r²SCAN+rVV10//rev-vdW-DF2 gives the reaction H2* → 2 H* on Si-terminated PtSi(011) (axes b < a < c) precovered with 11.4 F per nm² (lateral cell area: 1.58 nm²) (remark: the same calculation in rev-vdW-DF2 missed its lab check on clean surfaces' barriers; the layer has a lower arrangement that the search missed; the surface itself rearranges; counts from the reactant's rearranged layer; the search may have missed a lower arrangement of the layer; may include a further rebuilding of the surface; the layer is metastable; the clean surface was searched harder than the layer) a TS energy shift, covered minus clean surface, gas-referenced of 0.98 eV.